Computed values

r2SCAN meta-GGA gives TaNbPd (I4mm) a spectral width of the hyperbolic regime of 0.00 eV and a mean interband ε″ (800–2500 nm) of 43.
r2SCAN meta-GGA predicts that Rh5Zn3 (Cmmm) has a spectral width of the hyperbolic regime of 0.00 eV and a mean interband ε″ (800–2500 nm) of 67.
r2SCAN meta-GGA predicts that orthorhombic YPd₂Au₃ (Imm2) has a spectral width of the hyperbolic regime of 0.00 eV and a mean interband ε″ (800–2500 nm) of 36.
r2SCAN meta-GGA predicts that LaPd2SnSb (P4/nmm) has a spectral width of the hyperbolic regime of 0.00 eV and a mean interband ε″ (800–2500 nm) of 24.
r2SCAN meta-GGA gives MgCuIn (Pnma) a spectral width of the hyperbolic regime of 0.00 eV and a mean interband ε″ (800–2500 nm) of 44.
r2SCAN meta-GGA gives tetragonal Ti₂CoNi₉ (P4/mmm) a spectral width of the hyperbolic regime of 0.00 eV and a mean interband ε″ (800–2500 nm) of 51.
r2SCAN meta-GGA gives monoclinic Ag₄AuZn₁₀ (C2/m) a spectral width of the hyperbolic regime of 0.00 eV and a mean interband ε″ (800–2500 nm) of 31.
r2SCAN meta-GGA gives hexagonal Er₂Ni₁₂P₇ (P6̄) a spectral width of the hyperbolic regime of 0.00 eV and a mean interband ε″ (800–2500 nm) of 41.
r2SCAN meta-GGA predicts that orthorhombic YbPtSi (Pnma) has a spectral width of the hyperbolic regime of 0.00 eV and a mean interband ε″ (800–2500 nm) of 40.
r2SCAN meta-GGA predicts that monoclinic CaGa₇ (C2/m) has a spectral width of the hyperbolic regime of 0.00 eV and a mean interband ε″ (800–2500 nm) of 63.
r2SCAN meta-GGA predicts that orthorhombic La₆RuAu₅ (Immm) has a spectral width of the hyperbolic regime of 0.00 eV and a mean interband ε″ (800–2500 nm) of 27.
r2SCAN meta-GGA predicts that Ca3NiCu8 (R-3m) has a spectral width of the hyperbolic regime of 0.00 eV and a mean interband ε″ (800–2500 nm) of 38.
r2SCAN meta-GGA gives rhombohedral NiAgSn₆ (R3̄) a spectral width of the hyperbolic regime of 0.00 eV and a mean interband ε″ (800–2500 nm) of 83.
r2SCAN meta-GGA gives tetragonal ZrPd₈ (I4/mmm) a spectral width of the hyperbolic regime of 0.00 eV and a mean interband ε″ (800–2500 nm) of 40.
r2SCAN meta-GGA gives orthorhombic La₂Ni₂Zn (Cmmm) a spectral width of the hyperbolic regime of 0.00 eV and a mean interband ε″ (800–2500 nm) of 42.
r2SCAN meta-GGA gives tetragonal Sr₂RhAgN (P4/mmm) a spectral width of the hyperbolic regime of 0.33 eV and a mean interband ε″ (800–2500 nm) of 9.1.
r2SCAN meta-GGA predicts that orthorhombic NbVNi (Imma) has a spectral width of the hyperbolic regime of 0.00 eV and a mean interband ε″ (800–2500 nm) of 58.
r2SCAN meta-GGA predicts that tetragonal Y₂AuZn (P4/mmm) has a spectral width of the hyperbolic regime of 0.00 eV and a mean interband ε″ (800–2500 nm) of 38.
r2SCAN meta-GGA gives Sr2Pt4Sn3Si (P-4m2) a spectral width of the hyperbolic regime of 0.00 eV and a mean interband ε″ (800–2500 nm) of 38.
r2SCAN meta-GGA predicts that Mg3Pt4Sn (I4/mmm) has a spectral width of the hyperbolic regime of 0.00 eV and a mean interband ε″ (800–2500 nm) of 29.
r2SCAN meta-GGA gives Ca3Y3ScS8 (R-3m) a spectral width of the hyperbolic regime of 0.04 eV and a mean interband ε″ (800–2500 nm) of 1.8.
r2SCAN meta-GGA predicts that orthorhombic Ca₂Pt₂Ag (Immm) has a spectral width of the hyperbolic regime of 0.00 eV and a mean interband ε″ (800–2500 nm) of 18.
r2SCAN meta-GGA gives orthorhombic Rh₃B (Imm2) a spectral width of the hyperbolic regime of 0.00 eV and a mean interband ε″ (800–2500 nm) of 71.
r2SCAN meta-GGA gives SrCa2Cu (Cmcm) a spectral width of the hyperbolic regime of 0.00 eV and a mean interband ε″ (800–2500 nm) of 29.
r2SCAN meta-GGA predicts that rhombohedral Y₃Rh₈In (R3m) has a spectral width of the hyperbolic regime of 0.00 eV and a mean interband ε″ (800–2500 nm) of 58.
r2SCAN meta-GGA gives Sc4Pd5Cu (P4/mmm) a spectral width of the hyperbolic regime of 0.00 eV and a mean interband ε″ (800–2500 nm) of 20.
r2SCAN meta-GGA gives orthorhombic Y₂Zn₃Sn (Pmm2) a spectral width of the hyperbolic regime of 0.00 eV and a mean interband ε″ (800–2500 nm) of 25.
r2SCAN meta-GGA gives tetragonal MgPd₂Sn (P4/mmm) a spectral width of the hyperbolic regime of 0.00 eV and a mean interband ε″ (800–2500 nm) of 13.
r2SCAN meta-GGA predicts that rhombohedral Sc₄MgIr₃ (R3̄m) has a spectral width of the hyperbolic regime of 0.00 eV and a mean interband ε″ (800–2500 nm) of 27.
r2SCAN meta-GGA gives tetragonal Cu₂AuAlS₄ (I4̄2m) a spectral width of the hyperbolic regime of 0.00 eV and a mean interband ε″ (800–2500 nm) of 13.
r2SCAN meta-GGA gives CaTa4Se8 (R-3m) a spectral width of the hyperbolic regime of 1.13 eV and a mean interband ε″ (800–2500 nm) of 18.
r2SCAN meta-GGA gives trigonal Ca₂InGa₆ (P3̄m1) a spectral width of the hyperbolic regime of 0.00 eV and a mean interband ε″ (800–2500 nm) of 63.